## Zr2CuNaSe5 [#63]
DFT (r2SCAN) results
theoretical direct band gap: 0.70 eV